DFT results

r²SCAN+rVV10 predicts that MoH2F8 (No. 4) has a bulk modulus of 16 GPa.

r2SCAN meta-GGA predicts that Co4MnTiGe2 (No. 141) has a bulk modulus of 203 GPa.